Al<sub>9</sub>Mo<sub>2</sub>Ni in P1, neutral Al-on-Mo antisite (next to 9 Al and 3 Ni), 36 atoms per supercell / HSE / electronic density of states near the Fermi level (within about 0.4 eV): 0.217 states/eV per atom